First-principles data

With r2SCAN, we obtain for L12 FePt3 (space group Pm-3m) a D_calc of 18.17 g cm⁻³, an energy relative to competing phases of -32 meV atom⁻¹, an E_coh per atom of 5.73 eV atom⁻¹ and an electronic DOS g(E_F) of 0.73 per eV per atom. In experiments on it, the density is 18.41 g/cm³ (isoferroplatinum, calculated from X-ray cell).

Calculations on Bi₂RhS₄Br (space group C2/m, monoclinic) with r²SCAN+D3 yield a D_calc of 6.35 g cm⁻³ and an energy relative to competing phases of 48 meV atom⁻¹.

With r2SCAN, we obtain for CsCuO (space group Cmcm, orthorhombic) a D_calc of 4.51 g cm⁻³, an energy relative to competing phases of -57 meV atom⁻¹ and an E_coh per atom of 3.54 eV atom⁻¹.

With r2SCAN, we obtain for UPtGe (space group P6₃mc, hexagonal) a D_calc of 13.64 g cm⁻³, an E_coh per atom of 5.87 eV atom⁻¹ and an electronic DOS g(E_F) of 0.818 per eV per atom.

Calculations on Ba₂Ni₂Cl (space group P-6m2, hexagonal) with r2SCAN yield a D_calc of 5.24 g cm⁻³, an energy relative to competing phases of 23 meV atom⁻¹, an E_coh per atom of 3.81 eV atom⁻¹ and an electronic DOS g(E_F) of 0.28 per eV per atom.

With r²SCAN+rVV10, we obtain for Li₂SrGeTe₄ (space group I-42m, tetragonal) a D_calc of 4.72 g cm⁻³, an energy relative to competing phases of 6 meV atom⁻¹ and an E_coh per atom of 3.37 eV atom⁻¹.

Calculations on CsAlSe₂ (space group C2/c, monoclinic) with r2SCAN yield a D_calc of 3.79 g cm⁻³.

With r2SCAN, we obtain for RbCuO (space group I4/mmm, tetragonal) a D_calc of 4.19 g cm⁻³, an energy relative to competing phases of -56 meV atom⁻¹ and an E_coh per atom of 3.55 eV atom⁻¹.

Calculations on AgCrOF2 (space group I4/mcm) with r²SCAN+rVV10 yield a D_calc of 6.23 g cm⁻³, an energy relative to competing phases of 188 meV atom⁻¹ and an E_coh per atom of 4.30 eV atom⁻¹.

With r²SCAN+rVV10, we obtain for PdIBr (space group P2₁/c, monoclinic) a D_calc of 5.88 g cm⁻³ and an E_coh per atom of 2.77 eV atom⁻¹.

With r2SCAN, we obtain for ZrTiAg (space group I4mm, tetragonal) a D_calc of 7.14 g cm⁻³, an energy relative to competing phases of 31 meV atom⁻¹, an E_coh per atom of 4.47 eV atom⁻¹ and an electronic DOS g(E_F) of 0.50 per eV per atom.

With r²SCAN+rVV10, we obtain for Rb2Ni3S4 (space group Fmmm) a D_calc of 4.06 g cm⁻³, an energy relative to competing phases of -95 meV atom⁻¹ and an E_coh per atom of 4.07 eV atom⁻¹.

Calculations on RbMoNS2 (space group Cmcm) with r²SCAN+rVV10 yield a D_calc of 3.47 g cm⁻³, an energy relative to competing phases of 158 meV atom⁻¹ and an E_coh per atom of 4.34 eV atom⁻¹.

Calculations on rock-salt KCl (space group Fm-3m) with PBE yield a D_calc of 1.91 g cm⁻³, an energy relative to competing phases of -1545 meV atom⁻¹ and an E_coh per atom of 3.15 eV atom⁻¹. Measurements on it find a density of 2 g/cm³ (sylvite, specific gravity) and a cohesive energy of 3.2 eV per atom.

Calculations on Mn₂Fe₂Pt₄B (space group P4/mmm, tetragonal) with r2SCAN yield a D_calc of 13.73 g cm⁻³, an energy relative to competing phases of 159 meV atom⁻¹, an E_coh per atom of 5.32 eV atom⁻¹ and an electronic DOS g(E_F) of 0.46 per eV per atom.

With r2SCAN, we obtain for copper iron sulfide (space group Pmc2₁, orthorhombic) a D_calc of 4.22 g cm⁻³, an energy relative to competing phases of 6 meV atom⁻¹ and an E_coh per atom of 4.15 eV atom⁻¹. Experimentally, CuFeS2 (tetragonal, I-42d) has a density of 4.2 g/cm³ (298 K).

With r²SCAN+U, we obtain for RbAgNi₂F₆ (space group Fm-3m, cubic) a D_calc of 5.44 g cm⁻³ and an energy relative to competing phases of 17 meV atom⁻¹.

With r2SCAN, we obtain for GdSn3 (space group Pm-3m) a D_calc of 8.19 g cm⁻³, an energy relative to competing phases of 46 meV atom⁻¹, an E_coh per atom of 3.87 eV atom⁻¹ and an electronic DOS g(E_F) of 0.58 per eV per atom.

Calculations on BaCoO₂ (space group P3₁21, trigonal) with r2SCAN yield a D_calc of 5.73 g cm⁻³, an energy relative to competing phases of 12 meV atom⁻¹ and an E_coh per atom of 5.12 eV atom⁻¹.

With r2SCAN, we obtain for Mg₂SnS₄ (space group I-42m, tetragonal) a D_calc of 2.75 g cm⁻³, an energy relative to competing phases of 59 meV atom⁻¹ and an E_coh per atom of 3.75 eV atom⁻¹. Measurements on Mg2SnS4 (orthorhombic, Pnma) find a density of 3.237 g/cm³ (single crystal, calculated from X-ray cell).

Calculations on La2MgRu3 (space group P63/mmc) (no spin) with r2SCAN yield a D_calc of 8.48 g cm⁻³, an E_coh per atom of 4.82 eV atom⁻¹ and an electronic DOS g(E_F) of 1.373 per eV per atom.

With r²SCAN+rVV10, we obtain for NaHg₃O₃I (space group R-3, rhombohedral) a D_calc of 7.56 g cm⁻³, an energy relative to competing phases of 146 meV atom⁻¹ and an E_coh per atom of 2.27 eV atom⁻¹.

With r2SCAN, we obtain for lithium pertechnetate (space group P2/c, monoclinic) a D_calc of 4.25 g cm⁻³ and an E_coh per atom of 4.90 eV atom⁻¹.

Calculations on Ca₉Ge (space group Cmcm, orthorhombic) with PBE yield a D_calc of 1.86 g cm⁻³, an energy relative to competing phases of 47 meV atom⁻¹, an E_coh per atom of 2.23 eV atom⁻¹ and an electronic DOS g(E_F) of 1.10 per eV per atom.